Q: What does r2SCAN give for orthorhombic YNiAl2 [#63]?
A: The enthalpy of formation is -0.68 eV/atom.

Task: estimate the rev-vdW-DF2 result for orthorhombic YTeI [#59].
Answer: ρ_calc 5.04 g/cc and formation energy ΔE_cp relative to the most competing phases 5 meV atom⁻¹

Task: estimate the r2SCAN result for BaAgO2 [Cmcm].
Answer: mass loss as O2 in the first decomposition step 2.9 %

Q: What does r2SCAN give for cubic PtBe [#198]?
A: The ρ_calc is 14.34 g/cc, the formation energy ΔE_cp relative to the most competing phases is 111 meV atom⁻¹, the cohesive energy E_c is 5.39 eV/atom and the electronic density of states at the Fermi level N(E_F) is 0.28 per eV per atom.